r2SCAN run on silicon substituted for aluminum or gallium at the interface between AlAs and the GaAs(001) substrate, 1.56·10¹⁴ at./cm² finished: segregation energy (from the interior of GaAs) = 0.02 eV, segregation energy (from the interior of AlAs) = -0.03 eV, partition energy (inside AlAs less inside GaAs) = 0.05 eV